Q: What does HISS give for Al8CoFeCr2 in I4/mmm (remark: not the ground state)?
A: The total magnetic moment per atom is 0.50 μ_B/atom.

Task: estimate the LDA result for AlCo2Si in Fm-3m (+1.6% (110) biaxial strain, out-of-plane dimension fixed).
Answer: total magnetic moment per atom 0.24 μ_B/atom

Task: estimate the optPBE-vdW result for In2Au2Co in P3m1.
Answer: calculated energy gap 0.00 eV

Q: What does HSE06 give for Zn3HgS2Se2 in Pm ([100] axis strained uniaxially by +3%)?
A: The volume is 23.3 Å³ per atom.